Task: estimate the r2SCAN meta-GGA result for La2MgCo5B2 (P4/mbm, No. 127).
Answer: B 2p electron count per atom (filled states) 2.6 and EF-referenced center of mass of the occupied B 2p partial DOS -3.51 eV

Q: What does r2SCAN+U give for BaEr2CoO5 (Immm, No. 71)?
A: The Ba 5p electron count per atom (filled states) is 5.9, the Ba 5p-band center vs. VBM (occupied states) is -12.27 eV, the Er 5d electron count per atom (filled states) is 1.3, the Er 5d-band center vs. VBM (occupied states) is -3.45 eV, the Co 3d electron count per atom (filled states) is 7.2 and the Co 3d-band center vs. VBM (occupied states) is -2.88 eV.

Q: What does r2SCAN+rVV10 give for (SCl3)(ICl4) (P21/c, No. 14)?
A: The S 3p electron count per atom (filled states) is 3.2, the I 5p electron count per atom (filled states) is 3.9, the Cl 3p electron count per atom (filled states) is 5.2 and the Cl 3p-band center vs. VBM (occupied states) is -2.49 eV.

Q: What does r2SCAN+U give for MgCo3O6 (C2, No. 5)?
A: The Co 3d electron count per atom (filled states) is 7.1, the Co 3d-band center vs. VBM (occupied states) is -2.49 eV, the O 2p electron count per atom (filled states) is 5.0 and the O 2p-band center vs. VBM (occupied states) is -3.26 eV.

Task: estimate the r2SCAN meta-GGA result for ScCuAs2 (P4/nmm).
Answer: Sc 3d electron count per atom (filled states) 1.9, EF-referenced center of mass of the occupied Sc 3d partial DOS -2.52 eV, Cu 3d electron count per atom (filled states) 9.7, EF-referenced center of mass of the occupied Cu 3d partial DOS -3.19 eV, As 4s electron count per atom (filled states) 1.7 and EF-referenced center of mass of the occupied As 4s partial DOS -11.24 eV

Q: What does r2SCAN meta-GGA give for MnInCrSe3 (Cmcm, No. 63)?
A: The Mn 3d electron count per atom (filled states) is 5.4, the EF-referenced center of mass of the occupied Mn 3d partial DOS is -3.37 eV, the In 5s electron count per atom (filled states) is 1.7, the EF-referenced center of mass of the occupied In 5s partial DOS is -4.05 eV, the In 5p electron count per atom (filled states) is 1.3 and the Cr 3d electron count per atom (filled states) is 4.8.

Q: What does r2SCAN+rVV10 give for C6H8Cl4N4Pt (C2/c, No. 15)?
A: The Pt 5d electron count per atom (filled states) is 7.9, the Pt 5d-band center vs. VBM (occupied states) is -3.68 eV, the C 2p electron count per atom (filled states) is 2.7, the C 2p-band center vs. VBM (occupied states) is -4.81 eV, the N 2p electron count per atom (filled states) is 3.6 and the N 2p-band center vs. VBM (occupied states) is -5.81 eV.

Task: estimate the r2SCAN+rVV10 result for CuHgSI (Pna21, No. 33).
Answer: Cu 3d electron count per atom (filled states) 9.8, Cu 3d-band center vs. VBM (occupied states) -1.68 eV, Hg 5d electron count per atom (filled states) 9.9, Hg 5d-band center vs. VBM (occupied states) -7.40 eV, S 3p electron count per atom (filled states) 4.9 and S 3p-band center vs. VBM (occupied states) -4.28 eV

Task: estimate the r2SCAN+rVV10 result for La2BiAs3 (Imm2, No. 44).
Answer: As 4s electron count per atom (filled states) 1.6, As 4s-band center vs. VBM (occupied states) -9.70 eV, As 4p electron count per atom (filled states) 3.9 and As 4p-band center vs. VBM (occupied states) -1.73 eV

Task: estimate the r2SCAN+rVV10 result for NH4Ga(NH3)F4 (C2/m).
Answer: H 1s electron count per atom (filled states) 0.4, H 1s-band center vs. VBM (occupied states) -5.77 eV, F 2p electron count per atom (filled states) 5.7 and F 2p-band center vs. VBM (occupied states) -1.71 eV

Task: estimate the r2SCAN meta-GGA result for ScAm3O6 (R-3, No. 148).
Answer: Sc 3d electron count per atom (filled states) 1.2, Sc 3d-band center vs. VBM (occupied states) -4.53 eV, Am 6d electron count per atom (filled states) 1.2, Am 6d-band center vs. VBM (occupied states) -4.55 eV, Am 5f electron count per atom (filled states) 6.2 and Am 5f-band center vs. VBM (occupied states) -0.90 eV

Q: What does r2SCAN meta-GGA give for CuScS2 (C2/m)?
A: The Cu 3d electron count per atom (filled states) is 9.7, the Cu 3d-band center vs. VBM (occupied states) is -2.18 eV, the Sc 3d electron count per atom (filled states) is 1.7, the S 3p electron count per atom (filled states) is 4.9 and the S 3p-band center vs. VBM (occupied states) is -3.64 eV.

Q: What does r2SCAN+rVV10 give for Ba6AuN (P-31m)?
A: The Ba 5p electron count per atom (filled states) is 6.0, the EF-referenced center of mass of the occupied Ba 5p partial DOS is -14.42 eV, the Au 5d electron count per atom (filled states) is 9.8, the EF-referenced center of mass of the occupied Au 5d partial DOS is -5.11 eV, the N 2p electron count per atom (filled states) is 4.8 and the EF-referenced center of mass of the occupied N 2p partial DOS is -2.12 eV.

Task: estimate the r2SCAN+rVV10 result for (H3O)2SO4·6H2O (Cc, No. 9).
Answer: H 1s electron count per atom (filled states) 0.4, H 1s-band center vs. VBM (occupied states) -6.71 eV, S 3p electron count per atom (filled states) 1.2, S 3p-band center vs. VBM (occupied states) -5.55 eV, O 2p electron count per atom (filled states) 5.0 and O 2p-band center vs. VBM (occupied states) -3.29 eV

Task: estimate the r2SCAN+rVV10 result for Rb2TlBiBr6 (P21/c, No. 14).
Answer: Rb 4p electron count per atom (filled states) 6.0, Rb 4p-band center vs. VBM (occupied states) -10.09 eV, Tl 6s electron count per atom (filled states) 1.9, Tl 6s-band center vs. VBM (occupied states) -3.91 eV, Tl 6p electron count per atom (filled states) 0.9 and Bi 6s electron count per atom (filled states) 2.0

Q: What does r2SCAN meta-GGA give for LaMgNiAl (Amm2, No. 38)?
A: The Al 3p electron count per atom (filled states) is 2.5 and the EF-referenced center of mass of the occupied Al 3p partial DOS is -2.43 eV.

Q: What does r2SCAN meta-GGA give for La2ScZrPt2 (Ibam, No. 72)?
A: The Zr 4d electron count per atom (filled states) is 3.0, the EF-referenced center of mass of the occupied Zr 4d partial DOS is -2.33 eV, the Pt 5d electron count per atom (filled states) is 8.8 and the EF-referenced center of mass of the occupied Pt 5d partial DOS is -3.82 eV.

Q: What does r2SCAN meta-GGA give for La3Ir3Si7 (Amm2)?
A: The La 5d electron count per atom (filled states) is 2.2, the EF-referenced center of mass of the occupied La 5d partial DOS is -2.94 eV, the La 4f electron count per atom (filled states) is 0.2, the EF-referenced center of mass of the occupied La 4f partial DOS is -1.94 eV, the Ir 5d electron count per atom (filled states) is 8.1 and the EF-referenced center of mass of the occupied Ir 5d partial DOS is -3.36 eV.

Q: What does r2SCAN+rVV10 give for Cs4Au2HI (Cmcm, No. 63)?
A: The I 5p electron count per atom (filled states) is 5.7 and the I 5p-band center vs. VBM (occupied states) is -1.98 eV.

Task: estimate the r2SCAN meta-GGA result for BaSr2Ga2Sn2 (Immm, No. 71).
Answer: Ba 5p electron count per atom (filled states) 6.0, EF-referenced center of mass of the occupied Ba 5p partial DOS -13.71 eV, Ga 4s electron count per atom (filled states) 1.2, EF-referenced center of mass of the occupied Ga 4s partial DOS -6.55 eV, Ga 4p electron count per atom (filled states) 2.6 and EF-referenced center of mass of the occupied Ga 4p partial DOS -2.46 eV

Q: What does r2SCAN meta-GGA give for LuMg3Rh4 (R-3m, No. 166)?
A: The Lu 5d electron count per atom (filled states) is 2.3, the EF-referenced center of mass of the occupied Lu 5d partial DOS is -2.60 eV, the Lu 4f electron count per atom (filled states) is 14, the EF-referenced center of mass of the occupied Lu 4f partial DOS is -3.68 eV, the Rh 4d electron count per atom (filled states) is 8.7 and the EF-referenced center of mass of the occupied Rh 4d partial DOS is -1.95 eV.

Task: estimate the r2SCAN+rVV10 result for C10H8N4O14SYb2 (C2/c, No. 15).
Answer: O 2p electron count per atom (filled states) 4.8, O 2p-band center vs. VBM (occupied states) -3.26 eV, N 2p electron count per atom (filled states) 3.6, N 2p-band center vs. VBM (occupied states) -4.85 eV, H 1s electron count per atom (filled states) 0.5 and H 1s-band center vs. VBM (occupied states) -7.06 eV

Q: What does r2SCAN meta-GGA give for Co3Ni (Pmm2, No. 25)?
A: The Co 3d electron count per atom (filled states) is 7.8, the EF-referenced center of mass of the occupied Co 3d partial DOS is -2.80 eV, the Ni 3d electron count per atom (filled states) is 8.8 and the EF-referenced center of mass of the occupied Ni 3d partial DOS is -2.48 eV.

Q: What does r2SCAN meta-GGA give for Mn3Cu4Ge2 (P-62m)?
A: The Ge 4p electron count per atom (filled states) is 3.4 and the EF-referenced center of mass of the occupied Ge 4p partial DOS is -4.27 eV.